Simulation summary

crystal; space group; case; theory; remark; result
MoSeTe; Pnnm; ultrathin sheet, 1 layer; r2SCAN; -; ionization energy 5.2 eV
AlRh2Nb; -; (110) thin film, about 8 Å thick, with Cd for the outermost Al; r2SCAN; doubtful; density of states within about 0.2 eV of the Fermi level 0.656 states/eV per atom
Cu4Sc3Y; P4/mmm; -; r2SCAN+SOC; -; density of states within about 0.4 eV of the Fermi level 0.691 states/eV per atom
SrLiP(11-20) slab; P-6m2; 4.2 Å film; PBEsol; -; surface energy 0.7 J/m2
Sr2Ni2As2N; C2/m; (010) surface, 9.9 Å film; r2SCAN; -; surface energy 1.0 J/m2
Ni3AgAl4; P4/mmm; neutral Ni-on-Ag antisite, 32-atom cell; BEEF-vdW; -; density of states within about 0.4 eV of the Fermi level 0.384 states/eV per atom
AuMgSr(010) slab; Pnma; 6.7 Å film; HSE06; -; calculated band gap 0.0 eV
Sc4ZrN5; Immm; -; r2SCAN; -; "lattice constant a 3.193 Å; lattice constant b 4.509 Å; lattice constant c 15.97 Å; density 4.928 g/cm³; mean distance to the nearest neighbour 2.242 Å; shortest distance between two atoms 2.232 Å"
Ni6CoGe4; P3m1; neutral V(Ge) (next to 10 Ni), 33-atom cell; r2SCAN; -; density of states within about 0.4 eV of the Fermi level 0.699 states/eV per atom
Al4Fe5Si; P4/mmm; neutral Fe(Al) (14-fold site), 40-atom cell; r2SCAN; -; "density of states within about 0.4 eV of the Fermi level 0.763 states/eV per atom; spin polarisation near the Fermi level -37.98 %; net spin moment of the cell 14.86 μB; largest spin moment on one atom 2.662 μB"
AgYS2(001) slab; P-421m; 16.3 Å film; HSE06; -; "mean distance to the nearest neighbour 2.615 Å; distance between the film's outermost nuclei 14.52 Å; shortest distance between two atoms 2.565 Å"
Sc2InN3; I4/mmm; -; LDA; -; volume 11 Å³/atom
Sc4CN(010) slab; C2/m; 4.9 Å film; r2SCAN+D3(BJ); -; surface energy 2.2 J/m2
TiSiGe; Pm; -; r2SCAN; -; volume 15 Å³/atom
ordered Cd0.75Zn0.25S0.25Te0.75(11-20) slab; R3m; 11.0 Å film; HSE06; -; electron affinity 3.8 eV
CuNiCo4(11-20) slab; P3m1; 3.7 Å film; r2SCAN; -; net moment 1.5 μB/atom